one-shot HSE06 on r²SCAN+rVV10 orbitals and geometries predicts that a free-standing HfO2 slab (parent phase: polar orthorhombic Pca21, orientation: (001), cation layers: 6) (bulk polarization along c, both surfaces with 2 HF adsorbed apiece per 26 Å² cell, surface polarity assigned as cleaved) (remark: not checked against measurements; the film left that phase as it relaxed, and what it became depends on the search; sensitive to the arrangement of H; the k-mesh can miss a band edge) has an electron affinity (EA) on the face with positive polarisation charge of 1.24 eV.